formula & system & theory & remark & C_Q (e²qQ/h) of ¹⁷O [MHz] \\
\hline
reduced-density amorphous InGaZnO₄ (ρ = 4.75 g cm⁻³) & O atom (bonded to 3 Ga; 3.35 Å from the defect) at an O vacancy (charge +2; the missing O was bonded to 1 In, 1 Ga and 1 Zn; nearest metals In at 2.3 Å, Zn at 2.4 Å, Ga at 2.7 Å, Zn at 2.9 Å and Zn at 3.5 Å) & HSE06 on r2SCAN geometries & such values missed their lab check; a learned potential made the glass; includes a lasting rearrangement of the glass & 2.86 \\